Computed values

Calculations on Mg₅VO₆ (C2/m, No. 12) with vdW-DF2 yield a computed band gap of 1.0 eV.